Calculated properties

CuSbS (C2/m, no. 12), at 3 GPa
functional: r2SCAN
remark: without LO-TO splitting
top zone-centre optical mode: 256 cm⁻¹

NaAlSe2 (R-3m, no. 166)
functional: PBEsol
remark: without LO-TO splitting
top zone-centre optical mode: 375 cm⁻¹

Y4P3Sb (Cmmm), on the lattice of Y4As3Sb
functional: PET-OMat-S (machine-learned potential)
remark: without LO-TO splitting
top zone-centre optical mode: 266 cm⁻¹

InGa3N3As (P3m1, no. 156)
functional: PET-OMat-S (machine-learned potential)
remark: without LO-TO splitting
top zone-centre optical mode: 584 cm⁻¹